When ZnO (hexagonal, P63mc) with 2.78% B occupancy on the Zn site (1.2×10²¹ cm⁻³) (neutral dopants in a periodic supercell, undoped r2SCAN lattice parameters, without SOC) is calculated with r²SCAN (remark: the same calculation in HSE06 missed its lab check), the conductivity effective mass along c (pristine host, rigid-band model, same electron density) is 0.457 mₑ and the m*$_{opt}$ ⊥ c (undoped host, rigid bands, same n) is 0.477 mₑ.
When ZnO (hexagonal, P63mc) with 6.25% Al occupancy on the Zn site (2.6×10²¹ cm⁻³) (neutral dopants in a periodic supercell, undoped r2SCAN lattice parameters, without SOC) is calculated with HSE06 on r2SCAN geometries (remark: this method missed its lab check), the conductivity effective mass along c (pristine host, rigid-band model, same electron density) is 0.538 mₑ and the m*$_{opt}$ ⊥ c (undoped host, rigid bands, same n) is 0.557 mₑ.
We ran HSE06 on r2SCAN geometries on Si$_{3}$Ge (P-4m2) doped to a level of 7.5×10²⁰/cm³ by replacing 6.25% of its Ge with P (ordered alloy, neutral dopants in a periodic supercell, undoped r2SCAN lattice parameters, without SOC) (remark: this method missed its lab check) and found that its conductivity effective mass along c (pristine host, rigid-band model, same electron density) is 0.414 mₑ and its m*$_{opt}$ ⊥ c (undoped host, rigid bands, same n) is 0.443 mₑ.
When GaN (P63mc) with O on 2.78% of the N sites (1.2×10²¹ cm⁻³) (periodic array of neutral dopants, at the undoped r2SCAN lattice, no spin-orbit coupling) is calculated with r²SCAN (remark: the same calculation in HSE06 missed its lab check), the conductivity effective mass along c (pristine host, rigid-band model, same electron density) is 0.429 mₑ and the m*$_{opt}$ ⊥ c (undoped host, rigid bands, same n) is 0.482 mₑ.
When 2H-phase MoS$_{2}$ (P63/mmc) with 12.5% substitution of Ta for Mo (dopant density 2.3×10²¹ cm⁻³) (periodically doped bulk layered solid, neutral dopants, cell held at the pristine r2SCAN+rVV10 size and shape, no spin-orbit interaction) is calculated with TASK on r2SCAN+rVV10 geometries (remark: the same calculation in HSE06 missed its lab check), the rigid-band optical effective mass of the undoped host along the c axis at the same hole density is 1.17 mₑ and the hole optical effective mass perpendicular to c from the rigid bands of the pristine host at equal carrier density is 0.853 mₑ.
When hexagonal 2H-WS$_{2}$ (P63/mmc) with S sites 2.08% occupied by P (7.7×10²⁰ dopants/cm³) (periodically doped bulk layered solid, neutral dopants, cell held at the pristine r2SCAN+rVV10 size and shape, no spin-orbit interaction) is calculated with HSE06 on r2SCAN+rVV10 geometries (remark: this method missed its lab check), the rigid-band optical effective mass of the undoped host along the c axis at the same hole density is 0.889 mₑ and the hole optical effective mass perpendicular to c from the rigid bands of the pristine host at equal carrier density is 0.682 mₑ.
When Zr-substituted InGaZnO$_{4}$ (R3m, 25% of the Ga sublattice, 3.1×10²¹ cm⁻³) (crystalline, Ga and Zn in distinct layers, ordered neutral dopants, lattice constants fixed at pristine r2SCAN values, SOC neglected) is calculated with LAK on r2SCAN geometries (remark: the same calculation in HSE06 missed its lab check), the conductivity effective mass along c (pristine host, rigid-band model, same electron density) is 0.960 mₑ and the m*$_{opt}$ ⊥ c (undoped host, rigid bands, same n) is 0.555 mₑ.
We ran LAK on r2SCAN geometries on ZnO (P63mc) with I on 2.78% of the O sites (1.2×10²¹ cm⁻³) (periodic array of neutral dopants, at the undoped r2SCAN lattice, no spin-orbit coupling) (remark: the same calculation in HSE06 missed its lab check) and found that its conductivity effective mass along c (pristine host, rigid-band model, same electron density) is 0.458 mₑ and its m*$_{opt}$ ⊥ c (undoped host, rigid bands, same n) is 0.475 mₑ.
When Si$_{3}$Ge (space group P-4m2) in which In replaces 2.08% of the Ge atoms (2.5×10²⁰ cm⁻³) (ordered alloy, neutral dopants in a periodic supercell, undoped r2SCAN lattice parameters, without SOC) is calculated with LAK on r2SCAN geometries (remark: the same calculation in HSE06 missed its lab check), the rigid-band optical effective mass of the undoped host along the c axis at the same hole density is 0.330 mₑ and the hole optical effective mass perpendicular to c from the rigid bands of the pristine host at equal carrier density is 0.332 mₑ.
When ZnO (hexagonal, P63mc) with 6.25% Ti occupancy on the Zn site (2.6×10²¹ cm⁻³) (neutral dopants in a periodic supercell, undoped r2SCAN lattice parameters, without SOC) is calculated with HSE06 on r2SCAN geometries (remark: this method missed its lab check), the conductivity effective mass along c (pristine host, rigid-band model, same electron density) is 0.538 mₑ and the m*$_{opt}$ ⊥ c (undoped host, rigid bands, same n) is 0.557 mₑ.
We ran TASK on r2SCAN geometries on Ce-substituted InGaZnO$_{4}$ (R3m, 25% of the Ga sublattice, 3.1×10²¹ cm⁻³) (crystalline, Ga and Zn in distinct layers, ordered neutral dopants, lattice constants fixed at pristine r2SCAN values, SOC neglected) (remark: the same calculation in HSE06 missed its lab check; dopant states pin the Fermi level, so the carrier count is an estimate) and found that its conductivity effective mass along c (pristine host, rigid-band model, same electron density) is 0.367 mₑ and its m*$_{opt}$ ⊥ c (undoped host, rigid bands, same n) is 0.358 mₑ.
When SnO2 (P42/mnm) with F on 1.56% of the O sites (8.6×10²⁰ cm⁻³) (periodic array of neutral dopants, at the undoped r2SCAN lattice, no spin-orbit coupling) is calculated with HSE06 on r2SCAN geometries (remark: this method missed its lab check), the conductivity effective mass along c (pristine host, rigid-band model, same electron density) is 0.316 mₑ and the m*$_{opt}$ ⊥ c (undoped host, rigid bands, same n) is 0.389 mₑ.
When InGaZnO$_{4}$:Si (R3m) at a doping concentration of 4.9×10²⁰ cm⁻³ (4% of In replaced) (crystalline, Ga and Zn in distinct layers, ordered neutral dopants, lattice constants fixed at pristine r2SCAN values, SOC neglected) is calculated with LAK on r2SCAN geometries (remark: the same calculation in HSE06 missed its lab check), the conductivity effective mass along c (pristine host, rigid-band model, same electron density) is 0.361 mₑ and the m*$_{opt}$ ⊥ c (undoped host, rigid bands, same n) is 0.358 mₑ.
When Ti-substituted InGaZnO$_{4}$ (R3m, 11.1% of the Zn sublattice, 1.4×10²¹ cm⁻³) (crystalline, Ga and Zn in distinct layers, ordered neutral dopants, lattice constants fixed at pristine r2SCAN values, SOC neglected) is calculated with TASK on r2SCAN geometries (remark: the same calculation in HSE06 missed its lab check), the conductivity effective mass along c (pristine host, rigid-band model, same electron density) is 0.557 mₑ and the m*$_{opt}$ ⊥ c (undoped host, rigid bands, same n) is 0.444 mₑ.
When 4H-SiC (space group P6₃mc) with 1.56% of the C atoms replaced by As (7.6×10²⁰ cm⁻³) (periodically repeated neutral dopants, h site coordinated by 4 Si, r2SCAN lattice constants of the pristine host, site symmetry 3m, no SOC) is calculated with LAK on r2SCAN geometries (remark: the same calculation in HSE06 missed its lab check; another form is close in energy, and other methods may prefer it), the conductivity effective mass along c (pristine host, rigid-band model, same electron density) is 0.566 mₑ and the m*$_{opt}$ ⊥ c (undoped host, rigid bands, same n) is 0.388 mₑ.
We ran HSE06 on r2SCAN geometries on Si$_{3}$Ge (space group P-4m2) in which In replaces 6.25% of the Ge atoms (7.5×10²⁰ cm⁻³) (ordered alloy, neutral dopants in a periodic supercell, undoped r2SCAN lattice parameters, without SOC) (remark: this method missed its lab check) and found that its rigid-band optical effective mass of the undoped host along the c axis at the same hole density is 0.347 mₑ and its hole optical effective mass perpendicular to c from the rigid bands of the pristine host at equal carrier density is 0.349 mₑ.
We ran TASK on r2SCAN geometries on P-doped SnO$_{2}$ (P42/mnm, 6.25% of Sn sites substituted, 1.7×10²¹ cm⁻³) (neutral dopants in a periodic supercell, undoped r2SCAN lattice parameters, without SOC) (remark: the same calculation in HSE06 missed its lab check) and found that its conductivity effective mass along c (pristine host, rigid-band model, same electron density) is 0.406 mₑ and its m*$_{opt}$ ⊥ c (undoped host, rigid bands, same n) is 0.490 mₑ.
When the P6₃mc phase of GaN with 1.39% of its nitrogen atoms replaced by sulfur (6.1×10²⁰ cm⁻³) (neutral dopants in a periodic supercell, undoped r2SCAN lattice parameters, without SOC) is calculated with LAK on r2SCAN geometries (remark: the same calculation in HSE06 missed its lab check), the conductivity effective mass along c (pristine host, rigid-band model, same electron density) is 0.346 mₑ and the m*$_{opt}$ ⊥ c (undoped host, rigid bands, same n) is 0.388 mₑ.
When hexagonal 2H-WS$_{2}$ (P63/mmc) with S sites 1.56% occupied by P (5.7×10²⁰ dopants/cm³) (periodically doped bulk layered solid, neutral dopants, cell held at the pristine r2SCAN+rVV10 size and shape, no spin-orbit interaction) is calculated with TASK on r2SCAN+rVV10 geometries (remark: the same calculation in HSE06 missed its lab check), the rigid-band optical effective mass of the undoped host along the c axis at the same hole density is 0.914 mₑ and the hole optical effective mass perpendicular to c from the rigid bands of the pristine host at equal carrier density is 0.675 mₑ.
When ZnO (P63mc) with Ti on 2.08% of the Zn sites (8.8×10²⁰ cm⁻³) (periodic array of neutral dopants, at the undoped r2SCAN lattice, no spin-orbit coupling) is calculated with TASK on r2SCAN geometries (remark: the same calculation in HSE06 missed its lab check), the conductivity effective mass along c (pristine host, rigid-band model, same electron density) is 0.491 mₑ and the m*$_{opt}$ ⊥ c (undoped host, rigid bands, same n) is 0.513 mₑ.
When Si$_{3}$Ge (space group P-4m2) in which B replaces 2.08% of the Ge atoms (2.5×10²⁰ cm⁻³) (ordered alloy, neutral dopants in a periodic supercell, undoped r2SCAN lattice parameters, without SOC) is calculated with TASK on r2SCAN geometries (remark: the same calculation in HSE06 missed its lab check), the rigid-band optical effective mass of the undoped host along the c axis at the same hole density is 0.284 mₑ and the hole optical effective mass perpendicular to c from the rigid bands of the pristine host at equal carrier density is 0.287 mₑ.
When ZnO (hexagonal, P63mc) with 6.25% F occupancy on the O site (2.6×10²¹ cm⁻³) (neutral dopants in a periodic supercell, undoped r2SCAN lattice parameters, without SOC) is calculated with HSE06 on r2SCAN geometries (remark: this method missed its lab check), the conductivity effective mass along c (pristine host, rigid-band model, same electron density) is 0.538 mₑ and the m*$_{opt}$ ⊥ c (undoped host, rigid bands, same n) is 0.557 mₑ.
We ran LAK on r2SCAN geometries on 1.3×10²¹ cm⁻³ As-doped SiC (polytype 4H, P63mc, Si-site dopant fraction 2.78%) (dopants: neutral and periodic, site: quasi-cubic, neighbors: 4 C, lattice: undoped r2SCAN, site symmetry: 3m, SOC: off) (remark: the same calculation in HSE06 missed its lab check; another form is close in energy, and other methods may prefer it) and found that its conductivity effective mass along c (pristine host, rigid-band model, same electron density) is 0.707 mₑ and its m*$_{opt}$ ⊥ c (undoped host, rigid bands, same n) is 0.387 mₑ.
When Ti-substituted InGaZnO$_{4}$ (R3m, 25% of the Ga sublattice, 3.1×10²¹ cm⁻³) (crystalline, Ga and Zn in distinct layers, ordered neutral dopants, lattice constants fixed at pristine r2SCAN values, SOC neglected) is calculated with r²SCAN (remark: the same calculation in HSE06 missed its lab check; dopant states pin the Fermi level, so the carrier count is an estimate), the conductivity effective mass along c (pristine host, rigid-band model, same electron density) is 0.642 mₑ and the m*$_{opt}$ ⊥ c (undoped host, rigid bands, same n) is 0.462 mₑ.
We ran HSE06 on r2SCAN geometries on Si3Ge (P-4m2) with B on 3.12% of the Ge sites (3.8×10²⁰ cm⁻³) (ordered alloy, periodic array of neutral dopants, at the undoped r2SCAN lattice, no spin-orbit coupling) (remark: this method missed its lab check) and found that its rigid-band optical effective mass of the undoped host along the c axis at the same hole density is 0.329 mₑ and its hole optical effective mass perpendicular to c from the rigid bands of the pristine host at equal carrier density is 0.333 mₑ.
When Si$_{3}$Ge (space group P-4m2) in which Ga replaces 3.12% of the Ge atoms (3.8×10²⁰ cm⁻³) (ordered alloy, neutral dopants in a periodic supercell, undoped r2SCAN lattice parameters, without SOC) is calculated with TASK on r2SCAN geometries (remark: the same calculation in HSE06 missed its lab check), the rigid-band optical effective mass of the undoped host along the c axis at the same hole density is 0.293 mₑ and the hole optical effective mass perpendicular to c from the rigid bands of the pristine host at equal carrier density is 0.296 mₑ.
We ran r²SCAN on ZnO (hexagonal, P63mc) with 6.25% Zr occupancy on the Zn site (2.6×10²¹ cm⁻³) (neutral dopants in a periodic supercell, undoped r2SCAN lattice parameters, without SOC) (remark: the same calculation in HSE06 missed its lab check) and found that its conductivity effective mass along c (pristine host, rigid-band model, same electron density) is 0.676 mₑ and its m*$_{opt}$ ⊥ c (undoped host, rigid bands, same n) is 0.722 mₑ.
When hexagonal 2H-MoSe$_{2}$ (P63/mmc) with Mo sites 2% occupied by Re (3.2×10²⁰ dopants/cm³) (periodically doped bulk layered solid, neutral dopants, cell held at the pristine r2SCAN+rVV10 size and shape, no spin-orbit interaction) is calculated with r2SCAN on r2SCAN+rVV10 geometries (remark: the same calculation in HSE06 missed its lab check), the conductivity effective mass along c (pristine host, rigid-band model, same electron density) is 0.583 mₑ and the m*$_{opt}$ ⊥ c (undoped host, rigid bands, same n) is 0.670 mₑ.
When SnO2 (P42/mnm) with H on 3.12% of the O sites (1.7×10²¹ cm⁻³) (periodic array of neutral dopants, at the undoped r2SCAN lattice, no spin-orbit coupling) is calculated with LAK on r2SCAN geometries (remark: the same calculation in HSE06 missed its lab check), the conductivity effective mass along c (pristine host, rigid-band model, same electron density) is 0.397 mₑ and the m*$_{opt}$ ⊥ c (undoped host, rigid bands, same n) is 0.489 mₑ.
We ran r²SCAN on Si$_{3}$Ge (P-4m2) with 4.17% P occupancy of the Si sites (dopant density 1.5×10²¹ cm⁻³) (ordered alloy, periodic array of neutral dopants, site beside 4 Si, at the undoped r2SCAN lattice, site symmetry -42m, no spin-orbit coupling) (remark: the same calculation in HSE06 missed its lab check; another form is close in energy, and other methods may prefer it) and found that its conductivity effective mass along c (pristine host, rigid-band model, same electron density) is 0.491 mₑ and its m*$_{opt}$ ⊥ c (undoped host, rigid bands, same n) is 0.447 mₑ.
When the P6₃mc phase of ZnO with 2.08% of its zinc atoms replaced by silicon (8.8×10²⁰ cm⁻³) (neutral dopants in a periodic supercell, undoped r2SCAN lattice parameters, without SOC) is calculated with TASK on r2SCAN geometries (remark: the same calculation in HSE06 missed its lab check), the conductivity effective mass along c (pristine host, rigid-band model, same electron density) is 0.491 mₑ and the m*$_{opt}$ ⊥ c (undoped host, rigid bands, same n) is 0.513 mₑ.